Simulation summary

DFT (r2SCAN) gives Ca-substituted GaAs (F-43m, 1.56% Ca occupancy on the Ga site, 3.4×10²⁰ cm⁻³) (regular array of uncharged dopant atoms, r2SCAN-optimized cell of the undoped host, site point group -43m) (remark: not checked against measurements) a mean nearest-neighbor distance of Ca of 2.724 Å, a displacement of Ca from the lattice site of 0.00 Å and a mean nearest-neighbor distance of the replaced atom in the undoped host of 2.454 Å.